Calculated properties

ωB97M-V/SMD//B3LYP-D4 run on first saddle point along the Al–Sb bond-breaking path for AlCl₂(H₂O)-SbH₂ (AlSb cluster model) + H2O in the aqueous phase, 3 further explicit waters, in pure water, hydrolysis; at this point: Al-Sb breaks finished: Wiberg bond order between the central Al and the leaving Sb = 0.22, intrinsic atomic orbital partial charge on the central aluminum atom = 1.15 e, IAO charge q(Sb) of the leaving atom = -0.47 e